| Formula | Symmetry | Method | Energy above hull [meV/atom] | Cohesive energy [eV/atom] | Density [g/cm³] | Formation energy with spin-orbit coupling [eV/atom] |
|---|---|---|---|---|---|---|
| monoclinic Cr3 S8 Tl1 V2 | Cm | r²SCAN | 0.0 | 4.33 | 4.60 | -1.066 |